Simulation summary

crystal & system & theory & core-level Al 2p3/2 binding-energy shift (relative to the substrate's own line) [eV] \\
\hline
hydroxylated alpha-phase Al2O3 (0001) with 15.3 × 10¹⁴ bridging OH groups per cm² & surface Al atom (bonded to 6 O; 0.9 Å below the surface's top heavy atom; one of 7 alike) & PBEsol ΔSCF on r2SCAN+rVV10 geometries & -0.04 \\